formula	space group	system	method	result
Pt3V	Pm-3m, no. 221	-1% [111] uniaxial strain	PET-OMat-S (machine-learned potential)	strain energy 1.474 meV per atom; applied uniaxial stress (σ > 0 for tension) -3.191 GPa
ordered Si0.5Sn0.5	Pmma, no. 51	+3.6% (001) biaxial strain	GFN1-xTB (tight binding)	strain energy 16.18 meV per atom; mean in-plane normal stress in the tension-positive convention 2.607 GPa
chalcopyrite BCuS2	-	+3% (110) biaxial strain	DFT-PBEsol	strain energy 19.76 meV per atom; mean in-plane normal stress in the tension-positive convention 7.357 GPa
AlB2-type ZrB2	P6/mmm	-1% biaxial strain in the (10-10) plane	MACE-MPA-0 (machine-learned potential)	strain energy 3.868 meV per atom; mean in-plane normal stress in the tension-positive convention -5.984 GPa
AgCuF6	R-3, no. 148	+2.4% biaxial strain parallel to (11-20), zero out-of-plane strain	SevenNet-0 (machine-learned potential)	strain energy 3.075 meV per atom; mean in-plane normal stress in the tension-positive convention 1.303 GPa
Al5N6Sc	P3m1, no. 156	+3% (0001) biaxial strain	PET-OMAD-S (machine-learned potential)	strain energy 20.77 meV per atom; mean in-plane normal stress in the tension-positive convention 9.450 GPa
Al4As3N	Amm2, no. 38	+3% biaxial strain parallel to (010), zero out-of-plane strain	DFT-HSE06	strain energy 20.16 meV per atom; mean in-plane normal stress in the tension-positive convention 5.275 GPa
PbTe	P6_3/mmc, no. 194	-1.2% (11-20) biaxial strain	DFT-PBEsol	strain energy 1.630 meV per atom; mean in-plane normal stress in the tension-positive convention -0.617 GPa
BC4CuN4	P-43m, no. 215	-1.6% (001) biaxial strain	PET-MAD-S 1.6 (machine-learned potential)	strain energy 0.253 meV per atom; mean in-plane normal stress in the tension-positive convention -0.184 GPa
In7P2As2Sb3	R3m	+2.4% uniaxial strain along [0001], other dimensions held	DFT-PBEsol	strain energy 4.981 meV per atom; applied uniaxial stress (σ > 0 for tension) 2.183 GPa
GeSi3Sn2	I-4m2, no. 119	+3% biaxial strain parallel to (001), zero out-of-plane strain	GFN1-xTB (tight binding)	strain energy 20.41 meV per atom; mean in-plane normal stress in the tension-positive convention 3.850 GPa
Cd5Hg2S6Se	Imm2, no. 44	+1% [100] uniaxial strain	Stillinger-Weber (force field)	strain energy 0.708 meV per atom; applied uniaxial stress (σ > 0 for tension) 0.885 GPa